DFT results

When tetragonal magnesium indium selenide (space group #97) (at p = 4 GPa) is calculated with r2SCAN, the unit cell dimension a is 7.193 Å, the cell parameter along the c axis is 6.537 Å, the density ρ is 5.596 g cm⁻³, the mean nearest-neighbour distance is 2.650 Å and the mean distance d_avg of the 2 nearest atoms from the Se site is 2.580 Å.